Computed values

r2SCAN on HSE06 geometries predicts that a lithium–titanium defect pair (Li_{i}–Ti_{Hf}) in monoclinic hafnium dioxide (space group No. 14) (charge 0, spin 1/2, about C1 symmetry, nucleus: O with 2 Hf at 2.04 to 2.12 Å, 1 Li at 2.10 Å and 1 Ti at 2.12 Å, 2.12 Å from the atom with the most spin) has a quadrupole coupling eQVzz/h of ¹⁷O of -1.28 MHz and a net spin on the atom (in its Voronoi cell) of 0.016 electrons.

r2SCAN on HSE06 geometries predicts that Cl on O's site next to Y on Zr's site in monoclinic ZrO2 (space group P21/c) (charge -1, spin 1/2, on the O site with 3 Zr at a mean 2.09 Å, about C1 symmetry, nucleus: O with 4 Zr at 2.15 to 2.29 Å, 3.76 Å from the atom with the most spin) has a quadrupole coupling eQVzz/h of ¹⁷O of -0.41 MHz and a net spin on the atom (in its Voronoi cell) of 0.023 electrons.

r2SCAN on HSE06 geometries gives a platinum substitutional on aluminum in α-aluminium oxide (charge +2, spin 1/2, about C1 symmetry, nucleus: O with 4 Al at 1.85 to 2.00 Å, 3.49 Å from the atom with the most spin) a quadrupole coupling eQVzz/h of ¹⁷O of 1.77 MHz and a net spin on the atom (in its Voronoi cell) of 0.038 electrons.